K2CdPb (Cmcm) by SG4 -> compression modulus 13 GPa
MnMoPtNi (Pmmm) by PBEsol+SOC (remark: doubtful) -> near-Fermi-level density of states (DOS, window half-width ≈ 0.2 eV) 0.865 states/eV per atom, maximum local spin moment 2.424 μ_B, largest magnitude of the atomic orbital moment μ_L 0.035 μ_B
Ag9Pt (Pmmm) by PET-MAD-S 1.6 (machine-learned potential) -> compression modulus 93 GPa
tetragonal U3Si, +1.2% equibiaxial strain in (100) by r2SCAN -> near-Fermi-level density of states (DOS, window half-width ≈ 0.2 eV) 1.893 states/eV per atom, strain energy per atom 5.173 meV per atom, direction-averaged in-plane stress σ_ip (positive for tension) 3.539 GPa